Computed values

compound	space group	system	theory	remark	result
ZrC	Fm-3m	in tension along [110], other stresses relaxed	r2SCAN	past the first instability in r2SCAN	ρv² of the slowest elastic wave at 15% elongation 35.9 GPa; ρv² of the slowest elastic wave at 17.5% elongation 14.9 GPa; ρv² of the slowest elastic wave at 20% elongation -3.9 GPa; ρv² of the slowest elastic wave at 22.5% elongation -21.6 GPa; ρv² of the slowest elastic wave at 25% elongation -37.0 GPa
Ni (nickel)	Fm3̄m	in shear on (001) along [110], other stresses relaxed	PBEsol	-	minimum eigenvalue of the acoustic tensor at 14% shear strain 0.4 GPa
CuI	F-43m	in tension along [110], other stresses relaxed	r2SCAN	-	ρv² of the slowest elastic wave at 10% elongation 6.8 GPa; ρv² of the slowest elastic wave at 15% elongation 3.8 GPa
RuSi	Pm-3m	in compression along [100], other stresses relaxed	r2SCAN	-	stiffness of the softest long-wavelength acoustic mode at 8% compressive strain 75.5 GPa
KTaO₃ (KTO)	Pm3̄m	cubic perovskite structure, in tension along [111], other stresses relaxed	r2SCAN	run without spin, though a magnetic state lies lower at the highest stress; past the first instability in r2SCAN	ρv² of the slowest elastic wave at 1% elongation 106.5 GPa; ρv² of the slowest elastic wave at 2.5% elongation 105.4 GPa; ρv² of the slowest elastic wave at 5% elongation 103.9 GPa; ρv² of the slowest elastic wave at 10% elongation 101.9 GPa; ρv² of the slowest elastic wave at 17.5% elongation 94.7 GPa; ρv² of the slowest elastic wave at 27.5% elongation 51.0 GPa
Fe (iron)	Im3̄m	in shear on (123) along [-1-11], other stresses relaxed	PBEsol	-	minimum eigenvalue of the acoustic tensor at 17.5% shear strain 7.4 GPa
WC	P-6m2	WC-type structure, in shear on (10-11) along [-12-10], other stresses relaxed	r2SCAN	-	minimum eigenvalue of the acoustic tensor at 17.5% shear strain 62.8 GPa
Al₃Sc (scandium trialuminide)	Pm3̄m	L12 structure, in shear on (111) along [-1-12], other stresses relaxed	r2SCAN	-	minimum eigenvalue of the acoustic tensor at 17.5% shear strain 29.3 GPa
Ru (ruthenium metal)	Fm3̄m	in shear on (110) along [1-10], other stresses relaxed	r2SCAN	-	minimum eigenvalue of the acoustic tensor at 7% shear strain 132.9 GPa; minimum eigenvalue of the acoustic tensor at 10.5% shear strain 133.1 GPa
TiSi2	Cmcm	C49 structure, axes a < c < b, in tension along [001], other stresses relaxed	r2SCAN	-	ρv² of the slowest elastic wave at 10% elongation 51.7 GPa; ρv² of the slowest elastic wave at 12.5% elongation 34.3 GPa
NiAl	Pm-3m	in uniaxial strain normal to (110), lateral lattice held	r2SCAN	past the first instability in r2SCAN	ρv² of the slowest elastic wave at 12% elongation 9.5 GPa; ρv² of the slowest elastic wave at 18% elongation -1.2 GPa
CoAl	Pm-3m	in shear on (110) along [001], other stresses relaxed	r2SCAN	run without spin, though a magnetic state lies lower at the highest stress	minimum eigenvalue of the acoustic tensor at 24.5% shear strain 7.2 GPa